gas-phase silylation Rh(Me-amd)(CO)2 + SiH4 → Rh(SiH3)(CO)2 + HMe-amd, HMe-amd: N,N'-dimethylacetamidine, Me-amd: N,N'-dimethylacetamidinate; ωB97X-D3(BJ); transition-state entropy at 298 K and 1 bar (relative to the separated reactants, singlet path) -143.0 J/(mol K); zero-point contribution to the transition-state enthalpy (relative to the separated reactants, singlet path) 0.8 kJ/mol
gas-phase ligand exchange Ir(acac)(cod) + AlCl3 → Ir(cod)Cl + Al(acac)Cl2, acac: acetylacetonate, cod: 1,5-cyclooctadiene; ωB97X-D3(BJ); transition-state entropy at 298 K and 1 bar (relative to the separated reactants, singlet path, step 1 of 2) -180.4 J/(mol K); zero-point contribution to the transition-state enthalpy (relative to the separated reactants, singlet path, step 1 of 2) 0.6 kJ/mol
gas-phase reaction Ru(EtCp)(dmpd) + Si(NH2)4 → Ru(dmpd)(NH2) + Si(NH2)3(cyclo[C(CH2CH3)CHCHCHCH]), second reactant: a molecular model of an amino group; surface modeled: silicon nitride; dmpd: 2,4-dimethylpentadienyl; ωB97X-D3(BJ) (remark: another of the model's groups binds in the highest saddle, which may lie too low); transition-state entropy at 298 K and 1 bar (relative to the separated reactants, singlet path, step 1 of 2) -231.1 J/(mol K); zero-point contribution to the transition-state enthalpy (relative to the separated reactants, singlet path, step 1 of 2) 15.3 kJ/mol
the gas-phase oxidative addition RhCl3 + Si2H6 → Rh(SiH3)2Cl3; ωB97X-D3(BJ) (remark: a ground state's spin is unsure); transition-state entropy at 298 K and 1 bar (relative to the separated reactants, triplet path, step 2 of 2) -164.6 J/(mol K); zero-point contribution to the transition-state enthalpy (relative to the separated reactants, triplet path, step 2 of 2) 4.4 kJ/mol
gas-phase ligand exchange CoCp2 + Al(CH3)3 → Co(CH3)Cp + Al(CH3)2Cp; ωB97X-D3(BJ) (remark: spin-contaminated); transition-state entropy at 298 K and 1 bar (relative to the separated reactants, doublet path, step 1 of 2) -189.5 J/(mol K); zero-point contribution to the transition-state enthalpy (relative to the separated reactants, doublet path, step 1 of 2) 7.7 kJ/mol